* Sc₂InN₃ (space group No. 164): PBE C13 89.24 GPa, C33 366.9 GPa, C44 91.27 GPa, Hill-averaged Poisson ratio 0.245, longitudinal sound speed in the polycrystalline material 7.712 km s⁻¹, transverse sound velocity v_t of the polycrystalline aggregate 4.479 km s⁻¹
* ScY₂AlO₆ (space group No. 187): r2SCAN+rVV10 C13 131.3 GPa, C33 265.4 GPa, C44 106.2 GPa, Hill-averaged Poisson ratio 0.304, longitudinal sound speed in the polycrystalline material 7.877 km s⁻¹, transverse sound velocity v_t of the polycrystalline aggregate 4.177 km s⁻¹
* Zn₂SeTe (space group No. 156): PBEsol C13 32.39 GPa, C33 110.4 GPa, C44 20.81 GPa, Hill-averaged Poisson ratio 0.305, longitudinal sound speed in the polycrystalline material 4.012 km s⁻¹, transverse sound velocity v_t of the polycrystalline aggregate 2.124 km s⁻¹
* Y₂ScInN₄ (space group No. 160): PBEsol C13 95.32 GPa, C33 339.9 GPa, C44 95.85 GPa, Hill-averaged Poisson ratio 0.250, longitudinal sound speed in the polycrystalline material 7.207 km s⁻¹, transverse sound velocity v_t of the polycrystalline aggregate 4.161 km s⁻¹
* In2GaAl3N6 (space group P3m1): PBE C13 87.72 GPa, C33 327.6 GPa, C44 69.21 GPa, Hill-averaged Poisson ratio 0.277, Vickers hardness (empirical model) 12.63 GPa, longitudinal sound speed in the polycrystalline material 7.273 km s⁻¹
* Sc₃Al₂InN₆ (space group No. 157): PBEsol C13 126.4 GPa, C33 147.9 GPa, C44 71.88 GPa, Hill-averaged Poisson ratio 0.334, longitudinal sound speed in the polycrystalline material 7.394 km s⁻¹, transverse sound velocity v_t of the polycrystalline aggregate 3.693 km s⁻¹
* HfTaC₂ (space group No. 123): optB88-vdW C13 110.8 GPa, C33 642.5 GPa, C44 192.6 GPa
* Al₃P₂As (space group No. 119): LDA C13 64.48 GPa, C33 124.3 GPa, C44 58.34 GPa, Hill-averaged Poisson ratio 0.275, Vickers hardness (empirical model) 6.775 GPa, longitudinal sound speed in the polycrystalline material 7.078 km s⁻¹